an O vacancy near the interface of orthorhombic HfO2(100) on amorphous SiO2, 5.8 Å into the orthorhombic HfO2 from interface 1, total charge 0, reaction: among the atoms of the O vacancy + H2, a step that breaks Hf-H and forms Hf-H and Hf-H | HISS (remark: one path at one site in one model; not checked against measurements) | formation energy of the final state from the neutral site and gas-phase H2 -1.34 eV
non-defect Zr-O bond near the interface of a-Al2O3 covered by a-ZrO2, 1.3 Å into the amorphous ZrO2 from interface 1, total charge 0, reaction: Zr-O + H2 → Zr-H + H-O | HISS (remark: one path at one site in one model; an end point may not be fully relaxed; the path dips below its end; not checked against measurements) | formation energy of the final state from the neutral site and gas-phase H2 0.69 eV
intact Al-O bond near the interface of amorphous Al2O3 on single-layer MoS2, 2.1 Å into the amorphous Al2O3 from interface 1, total charge 0, reaction: Al-O + H2 → Al-H + H-O | r2SCAN+rVV10 (remark: one path at one site in one model; may include a change elsewhere in the stack; the end differs between HSE06 and r2SCAN; not checked against measurements) | formation energy of the final state from the neutral site and gas-phase H2 2.06 eV
regular Ga-O bond near the interface of Al2SiO5-covered GaN(0001), 0.1 Å into the amorphous Al2SiO5 from interface 1, the Ga face, (0001), of GaN against Al2SiO5, total charge 0, reaction: Ga-O + H2 → Ga-H + H-O | r2SCAN (remark: one path at one site in one model; the products have a lower arrangement; not checked against measurements) | formation energy of the final state from the neutral site and gas-phase H2 1.85 eV